Simulation summary

compound  symmetry  case  method  remark  result
ZrSi2  Cmcm  jump of one host Zr atom into a neighboring Zr vacancy, 3.69 Å jump with fractional vector -1, 0, 0  PBEsol  not checked against measurements  migration barrier 5.35 eV
otherwise H-saturated Si(001)(2×1)  -  reaction SiCl3* + H* → SiCl2* + HCl(g) (elimination from an adsorbed fragment; the group's Cl leaves with the other site's H, and its Si atom bonds to that site) at the two atoms of one dimer (Ge-SiCl3 and Ge-H), 2.36 nm² simulation cell  ωB97M-V//r²SCAN+rVV10  not checked against measurements  energy change of reaction, final state = separated products 2.36 eV; surface reaction energy excluding product desorption 2.12 eV; energy needed to release the adsorbed product into the gas phase 0.24 eV
SiCl adsorbed on Si-terminated C54-TiSi2(111) precovered with 17.6 Si per nm²  -  1.36 nm² cell  rev-vdW-DF2  this method missed its lab check on clean surfaces; the surface itself rearranges; the layer rearranges into a lower form than its reference; an adsorbed state may be short-lived; the layer has a lower arrangement that the search missed; the search may have missed a lower arrangement of the layer  energy of formation from SiH4(g), HCl(g) and H2(g) -1.42 eV; ΔΔE_ads vs. clean surface (positive = weaker binding) -0.40 eV
α-arsenic tritelluride  -  H_Te center, 4i Wyckoff site, 3 As neighbours, mean distance 2.80 Å  r²SCAN+rVV10 with HSE06 band edges  a lower state may be missing; such peaks were too low in GaN; this method missed its lab check on levels  emission maximum assuming radiative hole capture by a center of charge -1 0.37 eV